First-principles data

- cubic ordered HgTe0.75Se0.25 (P-43m, no. 215): GGA-PBE (remark: doubtful: it includes the strain energy of another functional's geometry) energy of mixing from HgTe and HgSe in the F-43m structure 8.300 meV/atom
- tetragonal ordered HgTe0.5Se0.5 (P-4m2, no. 115): GGA-PBE energy of mixing from HgTe and HgSe in the F-43m structure 10.41 meV/atom